At the transition-state theory on HSE06-D3(BJ)//r2SCAN+rVV10 level, the reaction O-H* + MoCl5 → O-MoCl4* + HCl at a full inhibitor layer of pivalic acid (bound by tBuCOOH + OH* → C5H9O2* + H2O; 3.6 per nm²) on amorphous Al2O3 film surface with an areal OH density of 7.2/nm² (1.11 nm² cell, gas at 10 Pa) (remark: not checked against measurements; from a constrained structure, not a true saddle; one patch of a glass that a learned potential made; the final products' energy is unknown; the slab has a lower form; with estimated vibrations) shows a log10 of the net rate per site in s⁻¹ at 250 °C, ignoring competing reactions of -40.6, a log10 of the net rate per site in s⁻¹ at 400 °C, ignoring competing reactions of -32.1 and a log10 of the net rate per site in s⁻¹ at 550 °C, ignoring competing reactions of -26.7.